Computed values

the reaction CH3CH2OH* → CH3CHOH* + H* on Ru(0001) precovered with 3.1 Me-amd per nm², 1.59 nm² cell, Me-amd: N,N'-dimethylacetamidinate | optB88-vdW//rev-vdW-DF2 (remark: the same calculation in rev-vdW-DF2 missed its lab check on clean surfaces' barriers; it binds differently on the clean surface; the clean surface's cell may differ in width) | ΔEa,app (covered − clean), with gas-phase reference states: 0.77 eV